Calculated properties

* GeO4Zr (I4_1/amd): GGA-PBEsol density ρ 5.37 g/cm^3
* Cd2Sr (P6_3/mmc): r²SCAN density ρ 6.30 g/cm^3, energy above the lowest-energy combination of other phases 29 meV per atom, energy of cohesion 1.66 eV/atom, DOS(E_F) 0.53 per eV per atom
* Br2La2Sb (P-3m1): r2SCAN+rVV10 ΔH_f -1.9 eV/atom
* Al4GaSb5 (Imm2): r2SCAN+rVV10 ΔH_f -0.2 eV/atom
* LaN2 (I4/mmm): r²SCAN density ρ 6.34 g/cm^3, energy above the lowest-energy combination of other phases 56 meV per atom, DOS(E_F) 0.63 per eV per atom
* tetragonal NdO4V: r²SCAN bulk modulus B 128 GPa
* Rb2Au3Tl (Pmma): r2SCAN+rVV10 density ρ 9.30 g/cm^3, energy above the lowest-energy combination of other phases -25 meV per atom, energy of cohesion 2.86 eV/atom, DOS(E_F) 0.09 per eV per atom
* ReOsB4 (Pmma): r²SCAN density ρ 12.88 g/cm^3, energy above the lowest-energy combination of other phases -32 meV per atom, energy of cohesion 7.11 eV/atom, DOS(E_F) 0.13 per eV per atom